Simulation summary

formula & symmetry & case & theory & remark & result & expt. \\
\hline
orthorhombic ScVSi4(110) surface & F222, orthorhombic & 4.2-Å-thick slab & vdW-DF-C09 & - & density of electronic states g(E) within roughly 0.2 eV on either side of the Fermi level 0.579 states/eV per atom & - \\
CaSiGe & R3m & (11-20) surface, 5.8 Å film & r2SCAN meta-GGA & - & density of electronic states g(E) within roughly 0.2 eV on either side of the Fermi level 0.758 states/eV per atom & - \\
tetragonal BaAl4(100) surface & I4/mmm, tetragonal & 13.6-Å-thick slab & PBEsol+D3(BJ) & doubtful & density of electronic states g(E) within roughly 0.2 eV on either side of the Fermi level 0.372 states/eV per atom & - \\
cubic HfP(001) surface & Fm-3m, cubic & 7.9-Å-thick slab & DFT (PBEsol) & - & density of electronic states g(E) within roughly 0.2 eV on either side of the Fermi level 0.446 states/eV per atom & - \\
VMnB2 & Amm2 & - & DFT (PBEsol) & - & density of electronic states g(E) within roughly 0.2 eV on either side of the Fermi level 0.693 states/eV per atom; mean Fermi speed 2.681 10⁵ m/s; spin polarization near EF 34.52 %; isotropic shear modulus μ (Hill approximation) 199.9 GPa; Young's modulus (Voigt–Reuss–Hill average) 483.6 GPa; maximum spin magnetic moment on a single atom 1.267 μ_B & - \\
zinc blende CoN & - & - & vdW-DF-cx & - & density of electronic states g(E) within roughly 0.2 eV on either side of the Fermi level 0.736 states/eV per atom; mean Fermi speed 4.959 10⁵ m/s & - \\
orthorhombic Ca3Au(100) surface & Pnma, orthorhombic & 7.8-Å-thick slab & DFT (PBEsol) & - & density of electronic states g(E) within roughly 0.2 eV on either side of the Fermi level 0.787 states/eV per atom & - \\
orthorhombic PdNiSi2(100) surface & Pmn2_1, orthorhombic & 5.1-Å-thick slab & DFT (PBE) & doubtful & density of electronic states g(E) within roughly 0.2 eV on either side of the Fermi level 0.373 states/eV per atom & - \\
Au & - & (110) slab, thickness ~9 Å, Ag replacing the outermost Au atoms & rSCAN & - & density of electronic states g(E) within roughly 0.2 eV on either side of the Fermi level 0.309 states/eV per atom & - \\
SrCo2As2 & I4/mmm & - & r2SCAN meta-GGA & - & density of electronic states g(E) within roughly 0.2 eV on either side of the Fermi level 0.548 states/eV per atom; spin polarization near EF 21.47 %; maximum spin magnetic moment on a single atom 0.632 μ_B & - \\
tetragonal PtGe4(100) surface & P4/nbm, tetragonal & 12.0-Å-thick slab & rev-vdW-DF2 & - & density of electronic states g(E) within roughly 0.2 eV on either side of the Fermi level 0.479 states/eV per atom & - \\
D022 TiAl3(100) surface & - & 3.8-Å-thick slab & DFT (PBEsol) & - & density of electronic states g(E) within roughly 0.2 eV on either side of the Fermi level 1.065 states/eV per atom & - \\
SrBi3 & - & (111) slab, thickness ~12 Å, P replacing the outermost Bi atoms & PBE+D3(BJ) & doubtful & density of electronic states g(E) within roughly 0.2 eV on either side of the Fermi level 0.554 states/eV per atom & - \\
D022 VPd3(100) surface & - & 5.7-Å-thick slab & PBE+rVV10L & - & density of electronic states g(E) within roughly 0.2 eV on either side of the Fermi level 1.098 states/eV per atom; spin polarization near EF 57.73 %; maximum spin magnetic moment on a single atom 1.622 μ_B & - \\
rhombohedral NbSTe & R3m, rhombohedral & free-standing 2D crystal, 3-layer stack & rSCAN & - & density of electronic states g(E) within roughly 0.2 eV on either side of the Fermi level 1.042 states/eV per atom & - \\
cubic SnTe2(001) surface & Pa-3, cubic & 11.2-Å-thick slab & DFT (PBEsol) & - & density of electronic states g(E) within roughly 0.2 eV on either side of the Fermi level 0.365 states/eV per atom & - \\
body-centered tetragonal In & - & - & WC & - & density of electronic states g(E) within roughly 0.2 eV on either side of the Fermi level 0.441 states/eV per atom; mean Fermi speed 15.16 10⁵ m/s & - \\
trigonal TaNbC2 & P-3m1, trigonal & - & DFT (PBEsol) & - & density of electronic states g(E) within roughly 0.2 eV on either side of the Fermi level 0.444 states/eV per atom; mean Fermi speed 4.353 10⁵ m/s & - \\
HfTiS2Se2 & Pm & - & DFT-LDA & doubtful & density of electronic states g(E) within roughly 0.2 eV on either side of the Fermi level 0.160 states/eV per atom & - \\
cubic Mn3Ga(110) surface & Fm-3m, cubic & 4.0-Å-thick slab & DFT-LDA & not the ground state; doubtful: the cells may be in different spin or electronic states, so their differences needn't come from the stated change & density of electronic states g(E) within roughly 0.2 eV on either side of the Fermi level 0.952 states/eV per atom & - \\
monoclinic Sc2Nb2AuAg(010) surface & Cm, monoclinic & 6.1-Å-thick slab & DFT (PBE) & - & density of electronic states g(E) within roughly 0.2 eV on either side of the Fermi level 0.895 states/eV per atom & - \\
tetragonal ScZr2C3(001) surface & I4/mmm, tetragonal & 13.8-Å-thick slab & DFT-LDA & - & density of electronic states g(E) within roughly 0.2 eV on either side of the Fermi level 0.441 states/eV per atom & - \\
CdI2-type FeBr2 & P-3m1, trigonal & free-standing 2D crystal, 3-layer stack & DFT (PBEsol) & - & density of electronic states g(E) within roughly 0.2 eV on either side of the Fermi level 0.936 states/eV per atom; spin polarization near EF -100 %; maximum spin magnetic moment on a single atom 3.545 μ_B & - \\
cubic NbNiSi(110) surface & F-43m, cubic & 9.8-Å-thick slab & PBE+rVV10L & - & density of electronic states g(E) within roughly 0.2 eV on either side of the Fermi level 0.421 states/eV per atom & - \\
orthorhombic LaNiSi2(001) surface & Cmcm, orthorhombic & 6.1-Å-thick slab & DFT (PBEsol) & - & density of electronic states g(E) within roughly 0.2 eV on either side of the Fermi level 0.739 states/eV per atom & - \\
hcp Rh & P63/mmc & - & SCAN & - & density of electronic states g(E) within roughly 0.2 eV on either side of the Fermi level 1.546 states/eV per atom & - \\
cubic YPb3(111) surface & Pm-3m, cubic & 17.0-Å-thick slab & r2SCAN meta-GGA & doubtful & density of electronic states g(E) within roughly 0.2 eV on either side of the Fermi level 0.648 states/eV per atom & - \\
TiNiAl4 & Amm2 & - & DFT (PBE) & - & density of electronic states g(E) within roughly 0.2 eV on either side of the Fermi level 0.539 states/eV per atom & - \\
HfTi2N3 & P-3m1 & (10-10) surface, 5.4 Å film & DFT (PBE) & - & density of electronic states g(E) within roughly 0.2 eV on either side of the Fermi level 0.544 states/eV per atom & - \\
tetragonal Sr2CuO4(001) surface & I4/mmm, tetragonal & 6.1-Å-thick slab & DFT (PBEsol) & - & density of electronic states g(E) within roughly 0.2 eV on either side of the Fermi level 0.640 states/eV per atom & - \\
Ti & - & (0001) film, about 9 Å thick, with Ta for the outermost Ti & WC & - & density of electronic states g(E) within roughly 0.2 eV on either side of the Fermi level 1.736 states/eV per atom & - \\
rhombohedral Fe2O3 & R-3c, rhombohedral & - & DFT (PBE) & - & density of electronic states g(E) within roughly 0.2 eV on either side of the Fermi level 0.758 states/eV per atom; spin polarization near EF -99.72 %; maximum spin magnetic moment on a single atom 0.898 μ_B & Fe2O3 (α, R-3c): ordered moment = 4.9 μB (for Fe) \\